Simulation summary

Free holes in BaCa₂In₆O₁₂ (P-6, #174) was studied in HSE06 + SOC, where its highest power factor over relaxation time (300 K) equals 16 ×10¹⁰ W/(m K² s) and its highest power factor over relaxation time (600 K) equals 20 ×10¹⁰ W/(m K² s).
Within r2SCAN with HSE06 band edges, interstitial F (Fᵢ) in rhombohedral yttrium oxide fluoride (R-3m, #166) (Δμ at the growth limit of lowest defect ΔHf) is found to have a formation energy with Fermi level at valence band top (charge +3) of -1.25 eV.
Within DFT-r2SCAN, Ba₅Sn₂Bi (I4/mcm, #140) is found to have a volume of 43.9 Å³ per atom.
Within DFT-r2SCAN, Ir-193 Moessbauer spectrometry of Ti₃RhIr₂Ga₃ (P-62m, #189) is found to have a quadrupole splitting (Ir) of 3.49 mm/s, a field gradient Vzz (Ir) of 22.6 ×10²¹ V/m² and a field gradient's asymmetry (Ir) of 0.00.
Within DFT-r2SCAN, MnPd₃Au₂ (Cmmm, #65) is found to have a quadrupole coupling size (Au) of 71.1 MHz and a highest NQR line (Au) of 37.2 MHz.
Mn₂Pd₃Sb (P-3m1, #164) was studied in r2SCAN + SOC, where its magnetic anisotropy constant equals -0.0033 MJ/m³ and its magnetic anisotropy energy equals -0.0010 meV per magnetic atom.
ordered Cd₀.₂Zn₀.₈Se (R3m, #160) was studied in r2SCAN + SOC, where its undoped Seebeck coefficient (a, 600 K) equals -717 μV/K and its undoped Seebeck coefficient (c, 600 K) equals -1143 μV/K.
Within DFT-r2SCAN, Y6Co2In (Immm) is found to have a Curie Weiss temperature of 481 K.
Within r2SCAN with HSE06 band edges, La on Ba's site in cubic BaF2 (Fm-3m) (in the growth that favours it most) (remark: further charges may be stable) is found to have a formation energy with Fermi level at valence band top (charge +1) of -7.24 eV.
Within DFT-r2SCAN, Au-197 Moessbauer spectrometry of NaAuS₄O₁₄ (P2₁/c, #14) is found to have a quadrupole splitting (Au) of -0.99 mm/s, a field gradient Vzz (Au) of -8.99 ×10²¹ V/m² and a field gradient's asymmetry (Au) of 0.45.
Au-197 Moessbauer spectrometry of Y₈AuIn₃ (P6₃mc, #186) was studied in DFT-r2SCAN, where its quadrupole splitting (Au) equals 1.64 mm/s, its field gradient Vzz (Au) equals 15.4 ×10²¹ V/m² and its field gradient's asymmetry (Au) equals 0.00.
Within DFT-r2SCAN, Ti₂NiIrCu₂Al₂ (P-4m2, #115) is found to have a quadrupole coupling size (Ni) of 0.260 MHz, a highest NQR line (Ni) of 0.130 MHz, a field gradient Vzz (Ir) of 1.46 ×10²¹ V/m², a field gradient's asymmetry (Ir) of 0.00, a quadrupole coupling size (Ir) of 28.9 MHz and a highest NQR line (Ir) of 14.4 MHz.
ZnGa2TeSe3 (P1) was studied in r2SCAN+rVV10, where its rms displacement at 298 K (Te, a) equals 0.099 Å, its rms displacement at 298 K (Te, b) equals 0.100 Å, its rms displacement at 298 K (Te, c) equals 0.104 Å, its rms displacement at 298 K (Se, a) equals 0.102 Å, its rms displacement at 298 K (Se, b) equals 0.102 Å and its rms displacement at 298 K (Se, c) equals 0.097 Å.
The 197Au Mössbauer spectrum of LaAuInGa2 (Imm2) was studied in DFT-r2SCAN, where its quadrupole splitting (Au) equals -0.55 mm/s, its field gradient Vzz (Au) equals -4.99 ×10²¹ V/m² and its field gradient's asymmetry (Au) equals 0.45.
Within r2SCAN with HSE06 band edges, an O monovacancy (V_O) in RbBaScSi₃O₉ (P2₁/c, #14) (Wyckoff position 4e at (0.1, 0.71, 0.0)) (remark: further charges may be stable) is found to have a transition level above valence band (+2/0) of 3.45 eV and a transition level below conduction band (+2/0) of 3.05 eV.
Within DFT-r2SCAN, Au-197 Moessbauer spectrometry of Cu₂Au₂Ga (C2/c, #15) is found to have a quadrupole splitting (Au) of -1.32 mm/s, a field gradient Vzz (Au) of -11.9 ×10²¹ V/m² and a field gradient's asymmetry (Au) of 0.55.
CrRh (C2/m, #12) was studied in r2SCAN + SOC, where its magnetic anisotropy constant equals 1.42 MJ/m³ and its magnetic anisotropy energy equals 0.24 meV per magnetic atom.
Rb₂TcBrCl₅ (I4mm, #107) was studied in r2SCAN + SOC, where its orbital moments (spins along c, Tc) equals -0.023 μB, its orbital moments (spins along c, Br) equals 0.005 μB, its orbital moments (spins along a, Tc) equals -0.005 μB and its orbital moments (spins along a, Br) equals 0.004 μB.
ScAl7N8 (Cm) was studied in DFT-r2SCAN (remark: signs depend on the cell's orientation), where its Pockels coefficient (r62) equals 0.06 pm/V, its Pockels coefficient (r21) equals -0.06 pm/V and its Pockels coefficient (r31) equals -0.03 pm/V.
Cs₂PtTeO₆ (P-3m1, #164) (300 K) was studied in DFT-r2SCAN, where its tunnelling percent of conductivity equals 2.
Holes in Ba2UO2(PO4)2 (P-1) was studied in HSE06 + SOC (remark: The holes are so heavy that they may hop rather than move in bands, which the calculation assumes), where its highest power factor over relaxation time (600 K) equals 2.1 ×10¹⁰ W/(m K² s) and its highest power factor over relaxation time (900 K) equals 2.7 ×10¹⁰ W/(m K² s).
copper sesquioxide (Fdd2, #43) was studied in HSE06 + SOC, where its undoped conductivity over relaxation time (900 K) equals 0.0020 ×10¹⁸ per Ω m s.
Within r2SCAN+rVV10, Au-197 Moessbauer spectrometry of La₃AuSiSe₇ (P6₃, #173) is found to have a quadrupole splitting (Au) of 3.68 mm/s, a field gradient Vzz (Au) of 34.7 ×10²¹ V/m² and a field gradient's asymmetry (Au) of 0.00.
Nb on Sn's site in Sn(IO3)4 (P-1) was studied in r2SCAN+rVV10 with HSE06 band edges, where its transition level above valence band (+1/-1) equals 2.88 eV, its transition level below conduction band (+1/-1) equals 1.33 eV, its transition level above valence band (-1/-3) equals 3.10 eV and its transition level below conduction band (-1/-3) equals 1.11 eV.
Within DFT-r2SCAN, Sr₂NiCuN (P4/mmm, #123) is found to have a universal anisotropy index of 0.80.
Within r2SCAN + SOC, VAlB4 (Immm) is found to have an orbital moments (spins along [−0.59 1 0], V) of -0.011 μB.
Within DFT-HSE06, F on S's site in CuGePS (R3m) is found to have a transition level above valence band (+1/-1) of 0.46 eV and a transition level below conduction band (+1/-1) of 0.19 eV.
Within DFT-r2SCAN, Ba₂PtZn₆Al (R-3m, #166) is found to have a field gradient Vzz (Pt) of 5.42 ×10²¹ V/m² and a field gradient's asymmetry (Pt) of 0.02.
Within DFT-HSE06, B on Sn's site in Sr2Sn (Pnma) is found to have a transition level above valence band (0/-1) of 0.43 eV and a transition level below conduction band (0/-1) of 0.16 eV.
RbGdMgTe₃ (Cmcm, #63) was studied in r2SCAN+rVV10, where its Neel temperature equals 1.9 K and its mean field temperature equals 6.6 K.
Interstitial Si in chalcopyrite MgSiP2 (I-42d) (in the growth that favours it most) was studied in r2SCAN with HSE06 band edges (remark: further charges may be stable), where its formation energy with Fermi level at valence band top (charge +4) equals 0.64 eV and its formation energy with Fermi level at valence band top (charge +3) equals 1.18 eV.
An oxygen divacancy (V_O–V_O) in theta-aluminium oxide (C2/m, #12) was studied in DFT-HSE06 (remark: v_O–v_O(+4) is lower with its parts further apart; v_O–v_O(+4) may not be converged), where its binding energy (positive if they attract) (Fermi level at the valence band's top) equals -1.34 eV.